Simulation summary

r2SCAN+rVV10 predicts that trigonal ordered MoSe1.5S0.5 in P3m1 (300 K) has a lattice thermal conductivity (kL) of 39 W m-1 K-1, a lattice contribution to thermal conductivity in the isotopically pure limit of 43 W m-1 K-1, a κph with boundary scattering for 100 nm grains of 16 W m-1 K-1, a thermal diffusivity α (lattice only) of 21 mm²/s, a constant-volume volumetric heat capacity ρc_v of 1.86 MJ/(m³ K) and a heat-capacity-weighted anharmonic linewidth-to-frequency ratio in percent of 0.27.

r²SCAN predicts that tetragonal AgAlGeS4 in I-4 (600 K) has a lattice thermal conductivity (kL) of 1.1 W m-1 K-1, a lattice contribution to thermal conductivity in the isotopically pure limit of 1.1 W m-1 K-1, a κph with boundary scattering for 100 nm grains of 0.84 W m-1 K-1, a thermal diffusivity α (lattice only) of 0.64 mm²/s, a constant-volume volumetric heat capacity ρc_v of 1.76 MJ/(m³ K) and a heat-capacity-weighted anharmonic linewidth-to-frequency ratio in percent of 6.9.